Calculated properties

| compound | system | functional | remark | result |
|---|---|---|---|---|
| the reaction Ni(tmeda)Cl2* → NiCl2* + tmeda* on Ni/Si-terminated NiSi(111) precovered with 5.2 Cl per nm² | 1.54 nm² cell, tmeda: tetramethylethylenediamine | optB88-vdW//rev-vdW-DF2 | the same calculation in rev-vdW-DF2 missed its lab check on clean surfaces' barriers; the layer rearranges into a higher form than its reference, and a lower one may exist; the search may have missed a lower arrangement of the layer; the path may rise further; any barrier to entering the layer is left out; only an estimate, as no saddle converged | saddle-point energy with respect to the gaseous reactant -1.24 eV |
| the gas-phase reaction WCl5(NMe2) → WCl5 + NMe2 | - | a collision-limit estimate on ωB97M(2)//PBE0-D3(BJ) | not checked against measurements; spin-orbit coupling is treated only roughly | log10 of an upper bound on the high-pressure rate constant in s⁻¹ at 300 °C -0.7; log10 of an upper bound on the high-pressure rate constant in s⁻¹ at 400 °C 2.3 |